Simulation summary

## gas-phase CoCl2(PH3) fragmentation yielding CoCl2 and PH3
ωB97M-V//ωB97X-D3(BJ) results
remark: not checked against measurements
ΔE_diss(0 K): 0.63 eV

## dissociation of Hf(SiH3)Cl3 into Hf(SiH3)Cl2 and Cl in the gas phase
B2GP-PLYP-D3(BJ)//ωB97X-D3(BJ) results
remark: not checked against measurements
ΔE_diss(0 K): 5.46 eV

## the gas-phase dissociation Si(O)H(OH) → SiH(OH) + O
r²SCAN-D4//ωB97X-D3(BJ) results
remark: not checked against measurements
ΔE_diss(0 K): 6.46 eV

## the gas-phase dissociation LuMe3 → LuMe2 + CH3
ωB97M-V//ωB97X-D3(BJ) results
remark: not checked against measurements
ΔE_diss(0 K): 2.90 eV